- Cl5IIn6 (C2/m, #12): r2SCAN+rVV10 E_form -0.86 eV/atom
- intermetallic Ti5Ru4Rh (P4/mmm, #123): DFT (r2SCAN) E_form -0.83 eV/atom
- bismuth hafnium iridium oxide (BiHfIrO6) (P-31c, #163): DFT (r2SCAN) E_form -1.85 eV/atom
- Ba2CaNpS6 (P21/c): r2SCAN+rVV10 E_form -2.00 eV/atom